Formula; Space group; Case; Method; Remark; Result
3C-SiC; F-43m; Mg on Si's site, net spin 3 μB at charge +1 and 2 μB at charge 0; r²SCAN; such values missed their lab check; "ΔE_rel at q = +1, initial geometry q = 0 0.23 eV; Huang–Rhys factor on the q = +1 potential energy surface, starting from the q = 0 structure 3.3; effective phonon energy ħΩ in charge state +1, along the +1/0 configuration coordinate 56 meV; ΔE_rel at q = 0, initial geometry q = +1 0.19 eV; Huang–Rhys factor on the q = 0 potential energy surface, starting from the q = +1 structure 2.5; effective phonon energy ħΩ in charge state 0, along the +1/0 configuration coordinate 62 meV"
α-quartz SiO2; P3221; Al on Si's site next to interstitial H, net spin 1 μB at charge -1 and 0 μB at charge -2; HISS; "one charge is never the lowest (negative U); the pair isn't bound at some charges; such values missed their lab check"; "ΔE_rel at q = -1, initial geometry q = -2 2.81 eV; ΔE_rel at q = -2, initial geometry q = -1 2.69 eV"
beta-gallium oxide; -; Rh on the Ga site, gallium site having 6 oxygen neighbours, mean distance 2.00 Å, excess of spin-up over spin-down worth 1 μB at charge +1 and 0 μB at charge 0; HSE06; such values missed their lab check; "ΔE_rel at q = +1, initial geometry q = 0 0.75 eV; Huang–Rhys factor on the q = +1 potential energy surface, starting from the q = 0 structure 12; effective phonon energy ħΩ in charge state +1, along the +1/0 configuration coordinate 53 meV; ΔE_rel at q = 0, initial geometry q = +1 0.77 eV; Huang–Rhys factor on the q = 0 potential energy surface, starting from the q = +1 structure 13; effective phonon energy ħΩ in charge state 0, along the +1/0 configuration coordinate 53 meV"
zinc-blende GaP; F-43m; Ta on Ga's site, net spin 1 μB at charge +1 and 2 μB at charge 0; HSE06; such values missed their lab check; "ΔE_rel at q = +1, initial geometry q = 0 0.11 eV; Huang–Rhys factor on the q = +1 potential energy surface, starting from the q = 0 structure 4.1; effective phonon energy ħΩ in charge state +1, along the +1/0 configuration coordinate 24 meV; ΔE_rel at q = 0, initial geometry q = +1 0.11 eV; Huang–Rhys factor on the q = 0 potential energy surface, starting from the q = +1 structure 4.0; effective phonon energy ħΩ in charge state 0, along the +1/0 configuration coordinate 25 meV"
beta-Si3N4; P63/m; O on N's site next to interstitial O, on the N site with 3 Si neighbours at a mean 1.73 Å, net spin 1 μB at charge 0 and 0 μB at charge -1; HISS; "from an extrapolated curve; such values missed their lab check"; "ΔE_rel at q = 0, initial geometry q = -1 1.75 eV; Huang–Rhys factor on the q = 0 potential energy surface, starting from the q = -1 structure 38"
diamond cubic silicon; Fd-3m; substitutional Al dopant neighboring a substitutional B dopant, μ_tot(q = -1) = 1 μB, μ_tot(q = -2) = 0 μB; HISS; "the pair isn't bound at some charges; such values missed their lab check"; "ΔE_rel at q = -1, initial geometry q = -2 0.19 eV; Huang–Rhys factor on the q = -1 potential energy surface, starting from the q = -2 structure 5.6; effective phonon energy ħΩ in charge state -1, along the -1/-2 configuration coordinate 34 meV; ΔE_rel at q = -2, initial geometry q = -1 0.25 eV; Huang–Rhys factor on the q = -2 potential energy surface, starting from the q = -1 structure 5.6; effective phonon energy ħΩ in charge state -2, along the -1/-2 configuration coordinate 45 meV"
zinc-blende GaAs; F-43m; S on As's site next to a vacancy of As, net spin 0 μB at charge +2 and 1 μB at charge +1; r²SCAN; "one charge is never the lowest (negative U); the pair isn't bound at some charges; such values missed their lab check"; "ΔE_rel at q = +2, initial geometry q = +1 0.54 eV; ΔE_rel at q = +1, initial geometry q = +2 0.50 eV"
ZrSiO4; I41/amd; interstitial H, net spin 1 μB at charge 0 and 0 μB at charge -1, in a metastable form at charge 0; DD-r²SCAN; "one charge is never the lowest (negative U); such values missed their lab check"; "ΔE_rel at q = 0, initial geometry q = -1 2.13 eV; ΔE_rel at q = -1, initial geometry q = 0 2.65 eV"
cubic boron arsenide; -; antisite As on the B sublattice, μ_tot(q = +1) = 1 μB, μ_tot(q = 0) = 0 μB; HISS; such values missed their lab check; "ΔE_rel at q = +1, initial geometry q = 0 0.06 eV; Huang–Rhys factor on the q = +1 potential energy surface, starting from the q = 0 structure 1.9; effective phonon energy ħΩ in charge state +1, along the +1/0 configuration coordinate 33 meV; ΔE_rel at q = 0, initial geometry q = +1 0.06 eV; Huang–Rhys factor on the q = 0 potential energy surface, starting from the q = +1 structure 1.9; effective phonon energy ħΩ in charge state 0, along the +1/0 configuration coordinate 32 meV"
germanium-I; -; lattice vacancy neighboring an O interstitial defect, μ_tot(q = 0) = 0 μB, μ_tot(q = -1) = 1 μB; HSE06; such values missed their lab check; "ΔE_rel at q = 0, initial geometry q = -1 0.11 eV; Huang–Rhys factor on the q = 0 potential energy surface, starting from the q = -1 structure 9.9; effective phonon energy ħΩ in charge state 0, along the 0/-1 configuration coordinate 11 meV; ΔE_rel at q = -1, initial geometry q = 0 0.11 eV; Huang–Rhys factor on the q = -1 potential energy surface, starting from the q = 0 structure 10; effective phonon energy ħΩ in charge state -1, along the 0/-1 configuration coordinate 11 meV"
monoclinic zirconia; -; Pb on the Zr site, μ_tot(q = +1) = 1 μB, μ_tot(q = 0) = 0 μB; DD-r²SCAN; "from an extrapolated curve; such values missed their lab check"; "ΔE_rel at q = +1, initial geometry q = 0 1.15 eV; Huang–Rhys factor on the q = +1 potential energy surface, starting from the q = 0 structure 31"
diamond (carbon); -; substitutional Pt dopant, μ_tot(q = +1) = 1 μB, μ_tot(q = 0) = 0 μB; r²SCAN; "the spin is unsure; a lower electronic state was found; such values missed their lab check"; "ΔE_rel at q = +1, initial geometry q = 0 0.31 eV; Huang–Rhys factor on the q = +1 potential energy surface, starting from the q = 0 structure 15; effective phonon energy ħΩ in charge state +1, along the +1/0 configuration coordinate 21 meV; ΔE_rel at q = 0, initial geometry q = +1 0.31 eV; Huang–Rhys factor on the q = 0 potential energy surface, starting from the q = +1 structure 11; effective phonon energy ħΩ in charge state 0, along the +1/0 configuration coordinate 29 meV"
α-Al2O3; R-3c; C on O's site next to a vacancy of O, net spin 1 μB at charge +3 and 0 μB at charge +2; HISS; "it has rearranged away from the named sites; one charge is never the lowest (negative U); such values missed their lab check"; "ΔE_rel at q = +3, initial geometry q = +2 1.64 eV; Huang–Rhys factor on the q = +3 potential energy surface, starting from the q = +2 structure 24; effective phonon energy ħΩ in charge state +3, along the +3/+2 configuration coordinate 62 meV; ΔE_rel at q = +2, initial geometry q = +3 1.70 eV; Huang–Rhys factor on the q = +2 potential energy surface, starting from the q = +3 structure 25; effective phonon energy ħΩ in charge state +2, along the +3/+2 configuration coordinate 62 meV"
monoclinic hafnium oxide; -; Y on the Hf site neighboring a vacant O site, oxygen site having 3 hafnium neighbours, mean distance 2.08 Å, excess of spin-up over spin-down worth 0 μB at charge -1 and 1 μB at charge -2; DD-r²SCAN; "the pair isn't bound at some charges; such values missed their lab check"; "ΔE_rel at q = -1, initial geometry q = -2 0.87 eV; Huang–Rhys factor on the q = -1 potential energy surface, starting from the q = -2 structure 21; effective phonon energy ħΩ in charge state -1, along the -1/-2 configuration coordinate 33 meV; effective phonon energy ħΩ in charge state -2, along the -1/-2 configuration coordinate 32 meV"
bixbyite indium oxide; -; C on the O site, total spin moment of 1 μB in the +5 charge state and 0 μB in the +4 charge state, with a metastable structure in the +4 charge state; r²SCAN; "it has rearranged away from the named sites; one charge is never the lowest (negative U); the same atoms are lower as another defect; an unsure charge correction; such values missed their lab check"; "ΔE_rel at q = +5, initial geometry q = +4 0.61 eV; Huang–Rhys factor on the q = +5 potential energy surface, starting from the q = +4 structure 44; effective phonon energy ħΩ in charge state +5, along the +5/+4 configuration coordinate 9 meV; effective phonon energy ħΩ in charge state +4, along the +5/+4 configuration coordinate 12 meV"
rutile SnO2; P42/mnm; Ga on Sn's site, net spin 2 μB at charge +1 and 1 μB at charge 0, in a metastable form at charge 0; HSE06; "from an extrapolated curve; such values missed their lab check"; "ΔE_rel at q = +1, initial geometry q = 0 1.17 eV; Huang–Rhys factor on the q = +1 potential energy surface, starting from the q = 0 structure 38"